1. amorphous Ti$_{0.50}$(Si,Ge)0.50 contact on Si$_{0.5}$Ge$_{0.5}$ (sample 17) with S next to 2 Ti, 2 Ge and 2 Si atoms at void site 3 of the film: r²SCAN volume added by the dopant 2.02 Å³, energy left once the dopant is taken out 0.00070 eV, volume change left once the dopant is taken out, in size 0.17 Å³
2. arsenic impurity occupying silicon site 1 in plane 3, surrounded by 4 Si, at an amorphous Ti$_{0.33}$Si$_{0.67}$ contact on silicon (sample 3): r²SCAN volume added by the dopant 1.01 Å³, energy left once the dopant is taken out 0.00089 eV, volume change left once the dopant is taken out, in size 0.16 Å³
3. antimony impurity occupying silicon site 1 in plane 1, surrounded by 4 Si, at an amorphous Ni$_{0.50}$Si$_{0.50}$ contact on silicon (sample 3): r²SCAN volume added by the dopant 7.60 Å³, energy left once the dopant is taken out 0.00085 eV, volume change left once the dopant is taken out, in size 0.24 Å³
4. In-for-Si substitution in layer 2 of a-Ti$_{0.50}$(Si,Ge)0.50/Si$_{0.5}$Ge$_{0.5}$ interface sample 3 (site 2, NN: 2 Ge + 2 Si): r²SCAN volume added by the dopant -1.81 Å³, energy left once the dopant is taken out 0.0013 eV, volume change left once the dopant is taken out, in size 0.39 Å³
5. indium impurity occupying silicon site 1 in plane 3, surrounded by 4 Si, at an amorphous Ti$_{0.50}$Si$_{0.50}$ contact on silicon (sample 11): r²SCAN volume added by the dopant 2.58 Å³, energy left once the dopant is taken out 0.00081 eV, volume change left once the dopant is taken out, in size 0.11 Å³
6. aluminum impurity occupying silicon site 3 in plane 3, surrounded by 4 Si, at an amorphous Ni$_{0.50}$Si$_{0.50}$ contact on silicon (sample 4): r²SCAN volume added by the dopant 1.90 Å³, energy left once the dopant is taken out 0.00010 eV, volume change left once the dopant is taken out, in size 0.031 Å³
7. Al for Ge in plane 1 (site 7, with 3 Ti, 2 Ge and 1 Si as neighbours) at a contact of amorphous Ti0.50(Si,Ge)0.50 on Si0.5Ge0.5, wide sample 3: r²SCAN volume added by the dopant -0.722 Å³, energy left once the dopant is taken out 0.00014 eV, volume change left once the dopant is taken out, in size 0.35 Å³
8. phosphorus impurity occupying silicon site 3 in plane 3, surrounded by 4 Si, at an amorphous Co$_{0.50}$Si$_{0.50}$ contact on silicon (sample 2): r²SCAN volume added by the dopant 0.0846 Å³, energy left once the dopant is taken out 0.00032 eV, volume change left once the dopant is taken out, in size 0.53 Å³
9. sulfur impurity occupying silicon site 1 in plane 1, surrounded by 4 Si, at an amorphous Ni$_{0.50}$Si$_{0.50}$ contact on silicon (sample 3): r²SCAN volume added by the dopant 3.01 Å³, energy left once the dopant is taken out 0.00097 eV, volume change left once the dopant is taken out, in size 0.59 Å³
10. phosphorus dopant replacing silicon at site 7 of atomic plane 4 (coordinated by 4 Si) at the interface between silicon and amorphous Ti$_{0.50}$Si$_{0.50}$, wide sample 5: r²SCAN volume added by the dopant -2.07 Å³, energy left once the dopant is taken out 0.0010 eV, volume change left once the dopant is taken out, in size 0.083 Å³
11. phosphorus impurity occupying silicon site 1 in plane 1, surrounded by 4 Si, at an amorphous Pt$_{0.50}$Si$_{0.50}$ contact on silicon (sample 1): r²SCAN volume added by the dopant -0.990 Å³, energy left once the dopant is taken out 0.00057 eV, volume change left once the dopant is taken out, in size 0.092 Å³
12. P-for-Si substitution in layer 2 of a-Ni$_{0.50}$(Si,Ge)0.50/Si$_{0.5}$Ge$_{0.5}$ interface sample 4 (site 1, NN: 3 Ge + 1 Si): r²SCAN volume added by the dopant -1.35 Å³, energy left once the dopant is taken out 0.0048 eV, volume change left once the dopant is taken out, in size 0.61 Å³
13. substitutional As on the Ge site coordinated by 1 Ti and 4 Ge (site 1) in an amorphous Ti$_{0.33}$(Si,Ge)0.67 contact layer on Si$_{0.5}$Ge$_{0.5}$ (sample 2): r²SCAN volume added by the dopant 0.0308 Å³, energy left once the dopant is taken out -0.00070 eV, volume change left once the dopant is taken out, in size 0.034 Å³
14. B-for-Si substitution in layer 3 of a-Ti$_{0.33}$(Si,Ge)0.67/Si$_{0.5}$Ge$_{0.5}$ interface sample 1 (site 2, NN: 2 Ge + 2 Si): r²SCAN volume added by the dopant -12.5 Å³, energy left once the dopant is taken out -0.00014 eV, volume change left once the dopant is taken out, in size 0.18 Å³
15. As for Si in plane 1 (site 1, with 2 Pt and 2 Si as neighbours) at a contact of amorphous Pt0.50Si0.50 on Si, sample 2: r²SCAN volume added by the dopant 5.24 Å³, energy left once the dopant is taken out 0.0019 eV, volume change left once the dopant is taken out, in size 0.24 Å³
16. wide sample 6 of the Si$_{0.5}$Ge$_{0.5}$/amorphous Ti$_{0.50}$(Si,Ge)0.50 junction with Ge replaced by C at site 6 of atomic plane 1 (neighbour shell of 1 Ti, 1 Ge and 2 Si): r²SCAN volume added by the dopant -21.3 Å³, energy left once the dopant is taken out 0.0027 eV, volume change left once the dopant is taken out, in size 2.1 Å³
17. gallium impurity occupying silicon site 2 in plane 2, surrounded by 4 Si, at an amorphous Ti$_{0.33}$Si$_{0.67}$ contact on silicon (sample 4): r²SCAN volume added by the dopant 1.14 Å³, energy left once the dopant is taken out 0.0012 eV, volume change left once the dopant is taken out, in size 0.0091 Å³
18. a-Ti$_{0.50}$Ge$_{0.50}$/Ge contact sample 2 with interstitial In in the film (site 3, neighbors: 2 Ti, 8 Ge): r²SCAN volume added by the dopant 29.9 Å³, energy left once the dopant is taken out 0.00055 eV, volume change left once the dopant is taken out, in size 0.0040 Å³
19. Ga for Ge in the film (site 13, with 8 Ti and 1 Si as neighbours) at a contact of amorphous Ti0.50(Si,Ge)0.50 on Si0.5Ge0.5, sample 3: r²SCAN volume added by the dopant 0.391 Å³, energy left once the dopant is taken out 0.00083 eV, volume change left once the dopant is taken out, in size 0.083 Å³
20. selenium impurity occupying silicon site 1 in plane 2, surrounded by 4 Si, at an amorphous Ti$_{0.50}$Si$_{0.50}$ contact on silicon (sample 19): r²SCAN volume added by the dopant 12.1 Å³, energy left once the dopant is taken out 0.00013 eV, volume change left once the dopant is taken out, in size 0.064 Å³
21. substitutional P on Ge site 3 of plane 2, with 1 Ge and 3 Si nearest neighbors, in sample 3 of an amorphous Ti$_{0.33}$(Si,Ge)0.67 contact to Si$_{0.5}$Ge$_{0.5}$: r²SCAN volume added by the dopant -4.93 Å³, energy left once the dopant is taken out 0.00066 eV, volume change left once the dopant is taken out, in size 0.29 Å³
22. boron impurity occupying silicon site 4 in plane 4, surrounded by 4 Si, at an amorphous Ti$_{0.33}$Si$_{0.67}$ contact on silicon (sample 4): r²SCAN volume added by the dopant -8.99 Å³, energy left once the dopant is taken out 0.0022 eV, volume change left once the dopant is taken out, in size 0.015 Å³
23. antimony impurity occupying silicon site 4 in plane 3, surrounded by 4 Si, at an amorphous Co$_{0.50}$Si$_{0.50}$ contact on silicon (sample 2): r²SCAN volume added by the dopant 8.77 Å³, energy left once the dopant is taken out 0.00067 eV, volume change left once the dopant is taken out, in size 0.47 Å³
24. boron impurity occupying silicon site 1 in plane 3, surrounded by 4 Si, at an amorphous Ni$_{0.50}$Si$_{0.50}$ contact on silicon (sample 1): r²SCAN volume added by the dopant -9.17 Å³, energy left once the dopant is taken out -0.00019 eV, volume change left once the dopant is taken out, in size 0.19 Å³
25. Sn for Si in plane 5 (site 3, with 4 Si as neighbours) at a contact of amorphous Ni0.50Si0.50 on Si, sample 4: r²SCAN volume added by the dopant 7.04 Å³, energy left once the dopant is taken out 0.00014 eV, volume change left once the dopant is taken out, in size 0.18 Å³
26. Sn-on-Si substitution with 1 Ti and 3 Si neighbours in the film of the a-Ti$_{0.50}$Si$_{0.50}$-on-Si contact (site 1, sample 10): r²SCAN volume added by the dopant 7.18 Å³, energy left once the dopant is taken out 0.00039 eV, volume change left once the dopant is taken out, in size 0.0098 Å³
27. Al for Si in plane 1 (site 3, with 1 Ti and 3 Si as neighbours) at a contact of amorphous Ti0.33Si0.67 on Si, sample 4: r²SCAN volume added by the dopant 4.57 Å³, energy left once the dopant is taken out 0.00012 eV, volume change left once the dopant is taken out, in size 0.025 Å³
28. Sb-for-Si substitution in layer 1 of a-Ti$_{0.33}$(Si,Ge)0.67/Si$_{0.5}$Ge$_{0.5}$ interface sample 2 (site 1, NN: 2 Ge + 2 Si): r²SCAN volume added by the dopant 8.19 Å³, energy left once the dopant is taken out 0.0017 eV, volume change left once the dopant is taken out, in size 0.066 Å³
29. Sb-on-Si substitution with 3 Y and 3 Si neighbours in the film of the a-Y$_{0.33}$Si$_{0.67}$-on-Si contact (site 3, sample 4): r²SCAN volume added by the dopant 17.9 Å³, energy left once the dopant is taken out -0.010 eV, volume change left once the dopant is taken out, in size 0.67 Å³
30. tin impurity occupying silicon site 1 in plane 2, surrounded by 4 Si, at an amorphous Mo$_{0.33}$Si$_{0.67}$ contact on silicon (sample 2): r²SCAN volume added by the dopant 8.11 Å³, energy left once the dopant is taken out 0.00059 eV, volume change left once the dopant is taken out, in size 0.046 Å³
31. Se_Si at the a-Ti$_{0.50}$(Si,Ge)0.50/Si$_{0.5}$Ge$_{0.5}$ contact (wide sample 6, layer 3, site 3, nearest neighbors: 4 Si): r²SCAN volume added by the dopant 9.52 Å³, energy left once the dopant is taken out 0.0019 eV, volume change left once the dopant is taken out, in size 0.46 Å³
32. sulfur dopant replacing silicon at site 5 of atomic plane 3 (coordinated by 4 Si) at the interface between silicon and amorphous Ti$_{0.50}$Si$_{0.50}$, wide sample 7: r²SCAN volume added by the dopant 4.53 Å³, energy left once the dopant is taken out 0.0029 eV, volume change left once the dopant is taken out, in size 0.079 Å³